Gd3Si5 on InP(110); r2SCAN; γ$_{int}$: -0.0571 J m⁻²
Be on InAlP$_2$(110); r2SCAN; γ$_{int}$: 1.57 J m⁻²